Simulation summary

compound & space group & method & remark & hole conductivity effective mass (directional harmonic mean) [m_e] \\
\hline
BaPb2F6 (barium lead fluoride) & #71 & GGA-PBEsol & doubtful & 2.988 \\
HgSbO2I & #11 & AM05+U & - & 1.096 \\